r2SCAN gives Mg2Pt2Al (Immm, No. 71) a magnitude of e²qQ/h at the Al site of 21.8 MHz and a highest NQR transition frequency for Al of 6.25 MHz.

r2SCAN+rVV10 gives InSb2Se3 (P-3m1, No. 164) a main component Vzz of the EFG tensor at In of 7.37 ×10²¹ V/m², an EFG asymmetry (In) of 0.00, a magnitude of e²qQ/h at the In site of 138 MHz and a highest NQR transition frequency for In of 22.9 MHz.

r2SCAN gives Li2EuScF8 (I-4, No. 82) an electron density-of-states effective mass of 34 m0, an effective density of states at the conduction band edge at room temperature of 5.1e+21 cm^-3, a separation between the lowest conduction band and the next one of the same spin of 4.60 eV, an absolute energy difference between the majority- and minority-spin conduction band edges of 3.75 eV, an E(VB) − E(VB−1) in the spin channel of the valence-band maximum of 0.00 eV and an E_VBM − E_VBM(opposite spin) of 1.42 eV.

r2SCAN+rVV10 predicts that trichloroethane (C2H3Cl3) (Pnma, No. 62) has a C11 of 17.6 GPa, a C12 of 6.2 GPa, a C13 of 3.3 GPa, a C22 of 13.9 GPa, a C23 of 4.8 GPa and a C33 of 19.6 GPa.